Simulation summary

Task: estimate the HSE06 ΔSCF result for a Si atom (bonded to 1 O at 1.68 Å and 3 Si at 2.30 to 2.33 Å; 3.9 Å from the defect's centre; 1.1 Å into the Si from the interface) at a Si vacancy (charge -1; spin moment 1 μB; 1.0 Å into the Si from the interface) in a stack of SiO2-covered Si(110) (remark: atoms' shifts narrowly missed their lab check; one small model of the interface; the mean of any spin-split line; the frozen core made Si's shifts 12% too large in test molecules).
Answer: ΔEB(Si 2p) referenced to the mean EB inside the Si without the defect 0.14 eV